Formula  Space group  System  Functional  Remark  Result
Ta2HfW3  Cmmm  on the lattice of Ta2NbW3  r2SCAN+D3(BJ)-ATM  -  density of states within about 0.2 eV of the Fermi energy 0.896 states/eV per atom
orthorhombic RuPt  #51  -  GGA-PBEsol  -  density of states within about 0.2 eV of the Fermi energy 1.530 states/eV per atom; Fermi velocity averaged over the Fermi surface 3.111 10⁵ m/s; free-carrier plasma energy averaged over all directions 6.277 eV; directionally averaged resistivity–mean free path product 5.341 10⁻¹⁶ Ω m²
orthorhombic ZrMo3B4  #25  -  GGA-PBEsol  -  density of states within about 0.2 eV of the Fermi energy 0.372 states/eV per atom; Hill-averaged shear modulus GH 184.4 GPa; E_VRH 452.7 GPa; Poisson's ratio (Hill) 0.228; isotropic aggregate VP 8.034 km s⁻¹; polycrystalline transverse sound velocity 4.771 km s⁻¹
CuSn2  Fm-3m  on the lattice of IrSn2  MS2  doubtful  density of states within about 0.2 eV of the Fermi energy 0.471 states/eV per atom; Fermi velocity averaged over the Fermi surface 10.99 10⁵ m/s
tetragonal Ti5Ir  #123  -  GGA-PBEsol  -  density of states within about 0.2 eV of the Fermi energy 1.253 states/eV per atom; Hill-averaged shear modulus GH 62.77 GPa; E_VRH 164.2 GPa; elastic stiffness constant C11 237.1 GPa; elastic stiffness constant C12 98.76 GPa; elastic stiffness constant C13 116.1 GPa
tetragonal CaIr2Ge2  #139  -  PBEsol+SOC  -  density of states within about 0.2 eV of the Fermi energy 0.286 states/eV per atom
tetragonal Si5C  #119  at 2.5 gigapascals  r²SCAN  -  density of states within about 0.2 eV of the Fermi energy 0.035 states/eV per atom
tetragonal HfZr3Pd2  #99  -  vdW-DF-cx  -  density of states within about 0.2 eV of the Fermi energy 0.665 states/eV per atom